diffusion of the interstitial O along the (211) twin boundary in C11b WSi2 was studied in PBEsol (remark: not checked against measurements), where its segregation energy from the same defect in bulk WSi2 (negative if bound) equals -2.10 eV.